Simulation summary

pristine W(110), (cyclopentadienyl)tris(dimethylamido)hafnium adsorbed on a full inhibitor layer of HCOOH (bound by HCOOH → CHO2* + ½ H2; 7.4 per nm²), supercell area 1.48 nm², p_gas = 10 Pa / transition-state theory on rev-vdW-DF2//r2SCAN+rVV10 (remark: not checked against measurements; with estimated vibrations) / log10 of the equilibrium fractional coverage by the intact molecule at 250 °C, ignoring reactions: -12.5
a-Si₃N₄ with 4.3 NH₂/nm² and 4.3 NH/nm², reaction N-H* + Ru(EtCp)(NC4H4) → N-Ru(EtCp)* + pyrrole (Ru(EtCp)(NC4H4) = (ethylcyclopentadienyl)(pyrrolyl)ruthenium) at a full inhibitor layer of acetylacetone (enol) (bound by Hacac + NH2* → C5H7O2* + NH3; 3.4 per nm²), 1.16 nm² periodic slab model / optB88-vdW//r2SCAN+rVV10 (remark: not checked against measurements; from a constrained structure, not a true saddle; its edge-sharing tetrahedra may be unusually reactive; one patch of a glass that a learned potential made; the slab has a lower form) / ΔETS (vs. separated reactants): 4.94 eV / transition-state energy relative to the adsorbed state: 5.83 eV / ΔETS = ETS(with inhibitor) − ETS(without inhibitor), best site on each surface: 4.89 eV
capacitor at V = 0 (film: wurtzite Al₀.₆₇Sc₀.₃₃N (0001), both electrodes: CoSi₂ (111) with Si termination), 8 cation planes thick, ordered alloy with zigzag chains of the rarer cation, fluorite-type CoSi2 strained to fit the film, abrupt single-domain model, polarized from bottom to top, with one N moved from the film's outermost layer into the electrode at the bottom interface, one per 83 Å², neutral cell, planes counted from the interface that the polarization points away from / r2SCAN+rVV10 (remark: not checked against measurements; an electrode reconstructed) / out-of-plane polar cation–anion displacement in cation layer 1: 0.47 Å / out-of-plane polar cation–anion displacement in cation layer 2: 0.52 Å / out-of-plane polar cation–anion displacement in cation layer 3: 0.52 Å / out-of-plane polar cation–anion displacement in cation layer 4: 0.51 Å / out-of-plane polar cation–anion displacement in cation layer 5: 0.51 Å / out-of-plane polar cation–anion displacement in cation layer 6: 0.51 Å
surface step Ir(CH₂CHCH₂)₂* + O* → Ir(CH₂CHCH₂)(CH₂CHCH)* + OH* on the (211) face of iridium / optB88-vdW//rev-vdW-DF2 (remark: the same calculation in rev-vdW-DF2 missed its lab check) / Ea relative to separately adsorbed reactants: 1.52 eV